Calculated properties

formula & space group & system & theory & result \\
\hline
FeCo5 & P-62m & Cu_Fe, site fraction 1/6 & BEEF-vdW & density of electronic states g(E) within roughly 0.4 eV on either side of the Fermi level 1.034 states/eV per atom; spin polarisation of the electronic states near the Fermi level -66.08 %; net spin magnetization integrated over the cell 61.63 Bohr magnetons; highest spin moment of any atom 2.612 Bohr magnetons \\
PtPdNi2(11-20) surface & R-3m & d_slab = 8.0 Å & WC & density of electronic states g(E) within roughly 0.2 eV on either side of the Fermi level 1.610 states/eV per atom; spin polarisation of the electronic states near the Fermi level -68.61 %; highest spin moment of any atom 0.938 Bohr magnetons \\